trigonal GaAlY₄N₆ [P3̄m1], 1 + 1 superlattice | DFT-PBE | calculated energy band gap: 0.74 eV
FeBr₂, atomically thin sheet, two layers, parallel, Br over a deeper Br | DFT-PBEsol | calculated energy band gap: 0.00 eV
MgSc2O4 [I4/mmm] | DFT (r2SCAN) | calculated energy band gap: 2.89 eV
SnS₂, atomically thin sheet, two layers, turned 180°, S over a deeper S | hybrid DFT (HSE06) | calculated energy band gap: 2.25 eV
orthorhombic ZnMgSe₂ [Pmc2₁], 3 + 3 superlattice | PBE0 | calculated energy band gap: 3.71 eV
Cd₂AsBr, atomically thin sheet, two layers, parallel, Cd over Br | DFT (r2SCAN) | calculated energy band gap: 0.00 eV
trigonal NiPtCo [P3m1] | SCAN | calculated energy band gap: 0.00 eV
rhombohedral FeScBi₂O₆ [R3], 2 + 2 superlattice | DFT (LDA) | calculated energy band gap: 0.51 eV